Task: estimate the PBE result for TiWO₅ in I4mm, No. 107.
Answer: energy of formation -2.41 eV/atom

Task: estimate the r2SCAN result for In₃GaTe₂S₂ in P3m1, No. 156.
Answer: hole mass (harmonic mean over directions) 0.342 m_e

Task: estimate the PBEsol result for Ca3PH3 in Pm-3m.
Answer: energy of formation -0.58 eV/atom

Q: What does AM05 give for Pt₃Zn in Pm3̄m, No. 221 (using the Ag₃Zn cell parameters) (remark: without LO-TO splitting)?
A: The top optical phonon is 161 cm-1.

Q: What does r2SCAN give for bismuth trioxide in P4̄b2, No. 117?
A: The calculated band gap is 0.81 eV.
Experiment gives Bi2O3 (α, monoclinic, P21/c) a band gap of 2.8 eV.

Q: What does PBE+U give for CoZn₃V₈O₁₆ in P1, No. 1?
A: The lattice constant a is 6.031 Å, the lattice constant b is 6.052 Å and the lattice constant c is 8.613 Å.

Task: estimate the LDA result for CoNiP₂ in P4/mmm, No. 123.
Answer: volume 10.8 Å³/atom

Task: estimate the PBEsol result for wurtzite AlSb in P63mc (-1.2% biaxial strain in the (11-20) plane).
Answer: calculated smallest direct gap 0.858 eV
In the lab, unstrained AlSb (zincblende, F-43m) shows a smallest direct gap of 2.39 eV (0 K).

Q: What does HSEsol give for Sn₂SiGeTe₈ in Pmmm, No. 47?
A: The calculated band gap is 0.00 eV.

Task: estimate the PBE+D3(BJ) result for Tl₄Ga₄S₃Se₅ in P3m1, No. 156 (-1% (0001) biaxial strain).
Answer: strain normal to the (0001) plane 0.633 %

Task: estimate the SCAN result for Cd₃HgZn₂Te₆ in P3m1, No. 156.
Answer: hole mass (harmonic mean over directions) 0.135 m_e

Q: What does PBE give for TiSiC2 in P3m1 (at 6 GPa)?
A: The mean electron mass is 0.92 m_e.